## chlorine-passivated Si0.5Ge0.5(100)-2×1 surface (one Cl on each dimer atom), I atom (in H2ISi; bonded to Si) of reacted SiH2I2 (split into ClH2ISi (with Cl from the slab, with no bond to the surface) and I (on Ge)), coverage 0.82 per nm²
HSE06 ΔSCF on r2SCAN+rVV10 geometries results
remark: not checked against measurements; one random arrangement of the alloy; other products may be lower
I 3d5/2 core-electron binding energy shift (ΔCEBE) relative to I bound to Si in an isolated SiH2I2 molecule: -0.92 eV

## ordered Hf0.5Zr0.5O2 [Pc], N_{O}-Ta_{Hf} pair, polar orthorhombic phase, Hf and Zr in alternate (001) planes, charge -1, spin 1/2, on the O site with 2 Hf and 2 Zr at a mean 2.19 Å, about C1 symmetry, nucleus: O with 1 Hf at 2.13 Å, 2 Zr at 2.13 to 2.19 Å and 1 Ta at 2.24 Å, 2.24 Å from the atom with the most spin
r2SCAN on HSE06 geometries results
remark: in a test radical the isotropic part was over 25% off the all-electron value
¹⁷O Fermi contact term: -3.93 MHz
anisotropic ¹⁷O hyperfine coupling constant b (A∥ = a + 2b): -4.14 MHz

## elementary step HCHO* → HCO* + H* on the Ir(111) surface precovered by 2.5 Me-amd nm⁻², 1.61 nm² cell, Me-amd: N,N'-dimethylacetamidinate
optB88-vdW//rev-vdW-DF2 results
remark: the same calculation in rev-vdW-DF2 missed its lab check on clean surfaces' barriers
activation energy (Ea) relative to the adsorbed reactant state: 0.16 eV
Ea,rev (from separately adsorbed products): 0.70 eV

## dehydrated amorphous SiO2 with strained, exposed Si sites and 1.4 free OH/nm², C atom (in C3H8N; bonded to 2 H, N and C; one of 2 alike) of reacted Hf(NEtMe)4 (split into C6H16HfN2 (on O and Si) and 2 × C3H8N (on Si)), coverage 0.69 per nm²
HSE06 ΔSCF on r2SCAN+rVV10 geometries results
remark: not checked against measurements; one small patch, and a learned potential made the glass; the surface is metastable, as it has a lower form; other products may be lower
C 1s binding energy shift relative to C bonded to 2 H, N and C in gas-phase Hf(NEtMe)4: 0.29 eV

## Al(acac)I2 adsorbed on the Al termination of Ni2Al3(10-11), acac: acetylacetonate
RPBE//rev-vdW-DF2 results
remark: the same calculation in rev-vdW-DF2 missed its lab check on binding energies; some starts fell apart, so it may be short-lived
harmonic Gibbs free energy of adsorption at 10 Pa and 200 °C: 0.65 eV
harmonic Gibbs free energy of adsorption at 10 Pa and 300 °C: 0.98 eV
harmonic Gibbs free energy of adsorption at 10 Pa and 400 °C: 1.31 eV

## interstitial H near the interface of HfO2 on Ga-terminated GaAs(001), 2.5 Å into the GaAs from interface 2, the lower cation-terminated (001) face of GaAs against HfO2, bonded to 1 As at charge +1, bonded to 1 Ga at charge -1
DFT-HSE06 results
remark: one site in one model; this method missed its lab check
trap energy ET − EV for the +1/-1 transition, with respect to the GaAs valence band: 0.72 eV
Ec − E(+1/-1), GaAs: 0.53 eV
(+1/-1) charge transition level above the VBM of amorphous HfO2: 2.93 eV
CTL (+1/-1) depth below the a-HfO2 CBM: 2.62 eV

## Sc/P co-substituted Pca2₁ Hf0.5Zr0.5O2 (Sc on 6.25% of cation sites, P on 6.25% of cation sites), stress-free, one quasi-random Hf14Zr14Sc2P2O64 cell, single domain, axis 1 the long one and 3 along the polarization as counted from fluorite
r2SCAN+rVV10 results
remark: not checked against measurements; linear only in small strains
C44: 82 GPa
C55: 70 GPa
C66: 103 GPa

## bare 4H-SiC(11-20), N atom (in C4H12NSi; bonded to 2 C and Si, and to Si of the surface) of reacted SiMe3(NMe2) (split into C4H12NSi (on C and Si) and CH3 (on Si)), coverage 0.93 per nm²
r2SCAN on r2SCAN+rVV10 geometries results
remark: other products may be lower
N Bader charge (ground state): -1.61 e
q_Bader(N) with the core hole (hole charge included): -1.39 e
Bader electron gain ΔN of the adsorbate in response to core ionization (overestimates the transferred charge): 0.23